{"compound": "MoF6 on AlN(0001) terminated by a 3:1 mix of NH2 and NH3 on the top Al atoms", "system": "molecular adsorption, coverage 1.00 nm⁻²", "method": "r2SCAN+rVV10", "remark": "the gap nearly closes, so it's sensitive to the cell and method; the slab has an unscreened polarization field", "shortest nonbonded Mo···N distance between adsorbate Mo and surface N [Å]": 3.74, "largest Mo-F bond length change, adsorbed minus free molecule [Å]": 0.044}